DFT results

In experiments on ScSi (Cmcm), the band gap is 0 eV (metallic, no gap). With r2SCAN meta-GGA, we obtain for ScSi (scandium monosilicide) (I4<sub>1</sub>/amd, tetragonal) a theoretical E<sub>gap</sub> of 0.00 eV. Calculations on Tm<sub>3</sub>O<sub>4</sub>F (R-3m, rhombohedral) with HSE06 hybrid DFT (remark: 4f levels left out) yield a theoretical E<sub>gap</sub> of 6.17 eV.